DFT results

Compound  Space group  Case  Method  Remark  Result
InGaZnO4  P2/m  Al on Ga's site next to interstitial O, with its cations ordered, net spin 0 μB at charge +2 and 1 μB at charge +1  hybrid DFT (HSE06)  one vibration describes it poorly; such values missed their lab check  ħω_eff, charge state q = +2, along the +2/+1 configuration coordinate 42 meV; ħω_eff, charge state q = +1, along the +2/+1 configuration coordinate 32 meV
H interstitial in amorphous Sn-Zn-O (Sn:Zn = 1:2)  -  154-atom supercell, sample 6, E_F at the CBM, referenced to ½H2  HISS  a learned potential made the glass; not checked against measurements  formation energy E^f[X^q] of the lowest-energy site, q = +1 -0.63 eV; formation energy E_f at the most favorable site for charge -1, with the -1 state restricted to the hydride 0.04 eV; ΔE_f of OH adjacent to two trapped electrons at its lowest-energy site (q = -1) -0.19 eV
beryllium oxide BeO  P63mc  wurtzite, uniaxial tension along [0001], all other stress components relaxed  DFT (r2SCAN)  -  strain energy at 11.2% tensile strain 97.0 meV atom⁻¹; strain energy at 12.5% tensile strain 111.7 meV atom⁻¹
hydroxylated wz-ZnO(0001) (5.6 μ-OH nm⁻²)  -  surface Zn atom (bonded to 3 O, and to C of the adsorbate; 1.1 Å below the adsorbate-free surface's top heavy atom) beside intact adsorbed C2H4, at a coverage of 0.92/nm²  r2SCAN on r2SCAN+rVV10 geometries  the slab has an unscreened polarization field; a bond of the surface opens  ground-state QTAIM charge of Zn 1.10 e; Bader charge of Zn with the core hole (hole charge included) 1.68 e